Calculated properties

| crystal | system | functional | result |
|---|---|---|---|
| clean Ru(0001) + 1.3 Cl/nm² | recoil ejection of Cl from the surface, 0.76 nm² slab at 0 K, outermost Cl with 3 bonds to substrate Ru, launched at 4.048 eV along the outward normal, single run | r2SCAN molecular dynamics | magnetic moment within the Cl's atomic spheres (at 12.99 fs) 0.00 μB; magnetic moment within the Cl's atomic spheres (at 24.35 fs) 0.00 μB; magnetic moment within the Cl's atomic spheres (at 40.87 fs) 0.00 μB; magnetic moment within the Cl's atomic spheres (at 62 fs) 0.00 μB; magnetic moment within the Cl's atomic spheres (at 83.69 fs) 0.34 μB |
| initially clean asymmetric-dimer Si(100)-p(2×2) with Cl added to a coverage of 6.8 × 10¹⁴ atoms/cm² | recoil ejection of Cl from the surface, PKA: outermost Cl with 1 Cl–Si bond to the surface, E_PKA = 5.109 eV, direction: outward normal, cell: 1.18 nm², temperature: 0 K, one trajectory | r2SCAN molecular dynamics | magnetic moment within the Cl's atomic spheres (at 10.13 fs) 0.00 μB; magnetic moment within the Cl's atomic spheres (at 22.52 fs) 0.00 μB; magnetic moment within the Cl's atomic spheres (at 38.03 fs) 0.00 μB; magnetic moment within the Cl's atomic spheres (at 58.63 fs) 0.41 μB; magnetic moment within the Cl's atomic spheres (at 82.47 fs) 0.50 μB |